We ran HSE06 on orthorhombic BaAg2SiO3Se (Cmm2, no. 35) ((100)-plane biaxial strain: +2%, cell clamped out of plane) and found that its theoretical VBM–CBM gap is 1.19 eV.

When Ti3ZrBi2P2 (P-6m2) (at 10 GPa) is calculated with HSE12s+SOC, the theoretical VBM–CBM gap is 0.00 eV.

When MgZn5S5Se (P3m1) is calculated with HSEsol, the theoretical VBM–CBM gap is 2.64 eV.

We ran optB88-vdW on monoclinic Y4Au4SiGe3 (Cm, no. 8) and found that its theoretical VBM–CBM gap is 0.00 eV.

When monoclinic Cd2Sn2AsSb3 (C2, no. 5) (biaxially strained by -0.75% in the (100) plane) is calculated with r2SCAN, the theoretical VBM–CBM gap is 0.00 eV.

We ran LAK on tetragonal Rh3IrAl4 (P4/mmm, no. 123) (biaxially strained by +2% in the (110) plane) and found that its theoretical VBM–CBM gap is 0.00 eV.

When monoclinic Cd3Zn2Se3Te2 (Cm, no. 8) (-1.5% [100] uniaxial strain) is calculated with GLLB-SC, the theoretical VBM–CBM gap is 1.06 eV.

When trigonal Ta2CrSi2C5 (P3m1, no. 156) is calculated with HSE06 (remark: doubtful), the theoretical VBM–CBM gap is 0.00 eV.

We ran MN12-SX on tetragonal Cs2InCl5 (P4/mmm, no. 123) (+1% [100] uniaxial strain) and found that its theoretical VBM–CBM gap is 3.82 eV.

When monoclinic C3HClTe3 (P2_1/c, no. 14) is calculated with evGW0@r2SCAN, the theoretical VBM–CBM gap is 1.95 eV.

We ran HSE06 on monoclinic W2Mo3Ni (Cm, no. 8) and found that its theoretical VBM–CBM gap is 0.00 eV.

Experiment gives Cu3SbSe4 (I-42m) a band gap of 0.31 eV (300 K, reported gaps scatter widely, probably defects, absorption). We ran HSE06 on orthorhombic Cu3SbSe4 (Pmm2, no. 25) and found that its theoretical VBM–CBM gap is 0.00 eV.

Measurements on unstrained Bi2S3 (Pnma) find a band gap of 1.3 eV (direct). We ran HSE06 on monoclinic Bi2S3 (P2_1/m, no. 11) (in the Bi2Se3 lattice) and found that its theoretical VBM–CBM gap is 1.67 eV.

As measured, Ti2AlC (P63/mmc) has a band gap of 0 eV (MAX phase, a metal, no gap). When Ti2AlC MAX phase (P6_3/mmc, no. 194) is calculated with HSE03, the theoretical VBM–CBM gap is 0.00 eV.

Experimentally, unstrained BeO (wurtzite, P63mc) has a band gap of 10.5 eV (approximate value). We ran DSH on alpha-BeO (shear strain of +1.8% between the [11-20] and [1-100] directions) and found that its theoretical VBM–CBM gap is 11.48 eV.

When trigonal PbCd5Se4Te2 (P3m1, no. 156) is calculated with r2SCAN+D3(BJ), the theoretical VBM–CBM gap is 0.73 eV.

We ran rev-vdW-DF2 on monoclinic CaGeCl4 (C2/m, no. 12) (in the CaSnCl4 lattice) and found that its theoretical VBM–CBM gap is 2.92 eV.

When CaNbVO6 (Cm) (+1.5% shear strain between [010] and [100]) is calculated with PBEsol, the theoretical VBM–CBM gap is 2.57 eV.

We ran DSH on rhombohedral Mg2Cd2S3Se (R3m, no. 160) (in the Mg2Zn2S3Se lattice) and found that its theoretical VBM–CBM gap is 3.80 eV.

When triclinic Hf2Zr7C6 (P1, no. 1) is calculated with r2SCAN, the theoretical VBM–CBM gap is 0.00 eV.

When tetragonal CO2 (P4_2/mnm, no. 136) (at a pressure of 4 GPa) is calculated with sX-LDA, the theoretical VBM–CBM gap is 8.08 eV.

We ran HSE06 on tetragonal CuAl2SbSe2 (I-4m2, no. 119) and found that its theoretical VBM–CBM gap is 1.10 eV.

When Al6Si5 (R-3c) (+1% uniaxial strain along [0001]) is calculated with MVS, the theoretical VBM–CBM gap is 0.86 eV.

We ran r2SCAN on trigonal ZrTaC2 (P-3m1, no. 164) and found that its theoretical VBM–CBM gap is 0.00 eV.

In the lab, Nb5Ge3 (I4/mcm) at ambient pressure shows a band gap of 0 eV (a metal, no gap). When tetragonal Nb5Ge3 (at a pressure of 10 GPa) is calculated with HSEsol, the theoretical VBM–CBM gap is 0.00 eV.

When monoclinic LiLa2TaO6 (P2_1/c, no. 14) (at a pressure of 12 GPa) is calculated with revPBE0, the theoretical VBM–CBM gap is 6.47 eV.

When rhombohedral CsIrF6 (R-3m, no. 166) (-0.75% [0001] uniaxial strain) is calculated with r2SCAN (remark: doubtful), the theoretical VBM–CBM gap is 0.00 eV.

We ran r2SCAN+rVV10 on orthorhombic SiH3Cl (Cmc2_1, no. 36) and found that its theoretical VBM–CBM gap is 6.00 eV.

We ran HSE06 on orthorhombic BaPbHf2O6 (Pmm2, no. 25) and found that its theoretical VBM–CBM gap is 4.88 eV.

We ran r2SCAN on tetragonal Rb4TaNb3N8 (P-4, no. 81) (in the K4TaNb3N8 lattice) and found that its theoretical VBM–CBM gap is 2.51 eV.

When C14H12O8S4 (P-1) (+1% biaxial strain in the (001) plane) is calculated with HSE06+D3, the theoretical VBM–CBM gap is 1.78 eV.

We ran HSE06 on trigonal RhTeBr (P3m1, no. 156) and found that its theoretical VBM–CBM gap is 1.43 eV.